First-principles data

formula  space group  system  functional  remark  conduction band minimum below the vacuum level [eV]  experiment
Ba₂N₃Ta  C2/c  (001) facet, film 13.2 angstroms in thickness  DFT-HSE06  -  1.26  -
ordered Hf₀.₅Zr₀.₂₅Ti₀.₂₅Se₂  P2  freestanding sheet, 1L  r2SCAN+D3(BJ)  -  5.24  -
AlSb  P42/mnm  (001) surface, 10.9 Å film  DFT-PBEsol  -  4.18  AlSb (zincblende, F-43m): electron affinity = 3.65 eV
ordered In₀.₈Al₀.₂As₀.₆Sb₀.₄  Cm  (010) facet, film 4.4 angstroms in thickness  DFT (LDA)  -  3.78  -
HfPtSe₆Sn  Cm  freestanding sheet, 1L  rVV10  -  5.01  -
fluorite calcium fluoride  -  (311) facet, film 8.2 angstroms in thickness  DFT-PBEsol  -  1.42  -
AsBiSe₃  -  freestanding sheet  DFT-r2SCAN  -  4.89  -
Ni2PtF8  C2/m  (001) surface, 8.3 Å film  DFT-HSE06  not the ground state  4.79  -
ordered Cd₀.₂₅Zn₀.₇₅Se₀.₅Te₀.₅  P3m1  (112̄0) facet, film 8.4 angstroms in thickness  rMS-RPBEl  -  3.49  -
CdHgOSe  Pca2₁  (100) facet, film 13.4 angstroms in thickness  DFT (LDA)  -  5.39  -
SnZrS3  Pnma  (010) surface, 5.5 Å film  SG4  -  4.11  -
cadmium cyanamide (CdCN₂)  I4̄2d  (110) facet, film 10.3 angstroms in thickness  r2SCAN+D3(BJ)  -  3.60  -
Li3YAs2  -  (10-10) film, about 11 Å thick (on the ordered crystal's own axes)  vdW-DF-cx  -  3.53  -
NpOI  P4/nmm  sheet, 3 layers  LDA+U  -  3.61  -
AlBN₂  Pc  (010) facet, film 16.9 angstroms in thickness  BLYP  -  1.80  -
Ba2MgF6  I4/mmm  (100) surface, 8.0 Å film  DFT-PBEsol  -  1.26  -
ordered Ga₀.₅Al₀.₅N  Pna2₁  (010) facet, film 6.3 angstroms in thickness  DFT-r2SCAN  -  3.29  -
K₂Pt  Fm3̄m  (111) facet, film 8.6 angstroms in thickness  DFT-r2SCAN  -  1.34  -
MoSSe  -  antimony-for-selenium substitution (SbSe) in a sheet, 1 of 12 replaced  r2SCAN+D3(BJ)-ATM  doubtful  5.39  -
PbSn5Te6  C2/m  (010) surface, 13.4 Å film  DFT (LDA)  -  4.37  -
PdSeO3  C2/m  sheet, 2 layers  DFT-HSE06  -  4.01  -
Ag₂Cr₂Se₆Ti  P3̄1m  (101̄0) facet, film 16.3 angstroms in thickness  HSEsol  doubtful: this k-mesh is coarse for a metal  4.92  -
Mg2HgZn2Se5  I-4m2  (100) surface, 8.3 Å film  PBEsol+D3  -  3.90  -
AgCu₂PSe₄  I4̄2m  (100) facet, film 5.7 angstroms in thickness  DFT-HSE06  -  3.48  -